DFT results

| Compound | Case | Method | Remark | Result |
|---|---|---|---|---|
| bare WC(0001), ending in W | ordered monolayer of the thiol C18H38S (R-SH → RS* + ½ H2, R = octadecyl), 3.9 molecules per nm², 2 per cell | rev-vdW-DF2 | - | gauche defect count of the molecular tails 0 per cell; mean count of surface attachment bonds 3 per molecule; average distance from the adsorbate's S to the surface W atoms it is bonded to 2.51 angstrom |
| uncovered (10-10) surface of hexagonal wurtzite-type ZnO | ordered monolayer of the amine C4H11N (R-NH2 → RNH2*, R = butyl), 3.98 molecules per nm², 2 per cell | rev-vdW-DF2 | - | gauche defect count of the molecular tails 0 per cell; mean count of surface attachment bonds 1 per molecule; average distance from the adsorbate's N to the surface Zn atoms it is bonded to 2.08 angstrom |
| clean Al(111) | ordered monolayer of the phosphonic acid C18H39O3P (R-PO(OH)2 → RPO3* + H2, R = octadecyl), 4.84 molecules per nm², 1 per cell | rev-vdW-DF2 | the molecules pull a cation off the surface, and may etch it | gauche defect count of the molecular tails 0 per cell; mean count of surface attachment bonds 3 per molecule; average distance from the adsorbate's O to the surface Al atoms it is bonded to 1.80 angstrom |
| bare tetragonal SrTiO3(001), TiO2-ended | ordered monolayer of the sulfonic acid C4H10O3S (R-SO3H → RSO3* + H*, R = butyl, H* on a surface anion), 3.3 molecules per nm², 1 per cell | rev-vdW-DF2 | - | gauche defect count of the molecular tails 0 per cell; mean count of surface attachment bonds 2 per molecule; average distance from the adsorbate's O to the surface Ti atoms it is bonded to 2.05 angstrom |
| hydroxylated monoclinic-phase ZrO<sub>2</sub> (-111), bridging OH density 4.5 per nm² | ordered monolayer of the silanetriol C12H28O3Si (O-H* + R-Si(OH)3 → O-Si(OH)2R* + H2O, R = dodecyl), 4.51 molecules per nm², 2 per cell | rev-vdW-DF2 | the silanes aren't cross-linked; includes a rearrangement of the surface | gauche defect count of the molecular tails 0 per cell; mean count of surface attachment bonds 2.5 per molecule; average distance from the adsorbate's Si to the surface O atoms it is bonded to 1.76 angstrom; average distance from the adsorbate's O to the surface Zr atoms it is bonded to 2.27 angstrom |
| clean Au(111) | ordered monolayer of the alcohol C18H38O (R-OH → RO* + ½ H2, R = octadecyl), 4.58 molecules per nm², 1 per cell | rev-vdW-DF2 | without the herringbone reconstruction | gauche defect count of the molecular tails 0 per cell; mean count of surface attachment bonds 2 per molecule; average distance from the adsorbate's O to the surface Au atoms it is bonded to 2.27 angstrom |
| anatase-type TiO<sub>2</sub> with a clean exposed (101) plane | ordered monolayer of the carboxylic acid C13H23F3O2 (R-COOH → RCOO* + H*, R = 12,12,12-trifluorododecyl, H* on a surface anion), 2.58 molecules per nm², 1 per cell | rev-vdW-DF2 | - | gauche defect count of the molecular tails 0 per cell; mean count of surface attachment bonds 2 per molecule; average distance from the adsorbate's O to the surface Ti atoms it is bonded to 2.08 angstrom |
| bare (10-10) surface of AlN | ordered monolayer of the carboxylic acid C7H5F9O2 (R-COOH → RCOO* + H*, R = 1H,1H,2H,2H-perfluorohexyl, H* on a surface anion), 2.16 molecules per nm², 1 per cell | rev-vdW-DF2 | - | gauche defect count of the molecular tails 0 per cell; mean count of surface attachment bonds 2 per molecule; average distance from the adsorbate's O to the surface Al atoms it is bonded to 1.88 angstrom |
| bare m-HfO<sub>2</sub>(001) surface | ordered monolayer of the thiol C11H25NS (R-SH → RS* + H*, R = 11-aminoundecyl, H* on a surface anion), 2.53 molecules per nm², 2 per cell | rev-vdW-DF2 | - | gauche defect count of the molecular tails 1 per cell; mean count of surface attachment bonds 2 per molecule; average distance from the adsorbate's S to the surface Hf atoms it is bonded to 2.71 angstrom |
| bare TiC(100) | ordered monolayer of the thiol C10H5F17S (R-SH → RS* + ½ H2, R = 1H,1H,2H,2H-perfluorodecyl), 3.06 molecules per nm², 2 per cell | rev-vdW-DF2 | - | gauche defect count of the molecular tails 0 per cell; mean count of surface attachment bonds 4 per molecule; average distance from the adsorbate's S to the surface C atoms it is bonded to 1.81 angstrom; average distance from the adsorbate's S to the surface Ti atoms it is bonded to 2.81 angstrom |
| clean Ir(111) | ordered monolayer of the sulfonic acid C4H10O3S (R-SO3H → RSO3* + ½ H2, R = butyl), 4.49 molecules per nm², 2 per cell | rev-vdW-DF2 | - | gauche defect count of the molecular tails 0 per cell; mean count of surface attachment bonds 2 per molecule; average distance from the adsorbate's O to the surface Ir atoms it is bonded to 2.15 angstrom |
| bare Rh(111) | ordered monolayer of the thiol C10H5F17S (R-SH → RS* + ½ H2, R = 1H,1H,2H,2H-perfluorodecyl), 2.68 molecules per nm², 1 per cell | rev-vdW-DF2 | - | gauche defect count of the molecular tails 0 per cell; mean count of surface attachment bonds 3 per molecule; average distance from the adsorbate's S to the surface Rh atoms it is bonded to 2.51 angstrom |
| bare GaN(10-10) | ordered monolayer of the alcohol C10H5F17O (R-OH → RO* + H*, R = 1H,1H,2H,2H-perfluorodecyl, H* on a surface anion), 2.03 molecules per nm², 1 per cell | rev-vdW-DF2 | - | gauche defect count of the molecular tails 0 per cell; mean count of surface attachment bonds 1 per molecule; O–Ga adsorption bond length (O of the molecule, Ga of the surface) 1.85 angstrom |
| clean Ru(0001) | ordered monolayer of the carboxylic acid C19H38O2 (R-COOH → RCOO* + ½ H2, R = octadecyl), 5.29 molecules per nm², 1 per cell | rev-vdW-DF2 | - | gauche defect count of the molecular tails 0 per cell; mean count of surface attachment bonds 2 per molecule; average distance from the adsorbate's O to the surface Ru atoms it is bonded to 2.10 angstrom |
| clean Co(0001) | ordered monolayer of the alkyne C20H38 (R-C≡CH → RCC* + ½ H2, R = octadecyl), 3.81 molecules per nm², 1 per cell | rev-vdW-DF2 | - | gauche defect count of the molecular tails 0 per cell; mean count of surface attachment bonds 6 per molecule; average distance from the adsorbate's C to the surface Co atoms it is bonded to 2.00 angstrom |